DFT-r2SCAN run on Y solute at the Σ13 (510)/[001] symmetrical tilt grain boundary of bcc Mo, lowest-energy site, one solute atom per 0.76 nm² finished: closest Y-Mo separation at the solute atom = 3.03 Å, atoms-in-molecules (AIM) charge of the Y solute atom = 1.48 e, V_Vor(Y solute) = 21.0 Å^3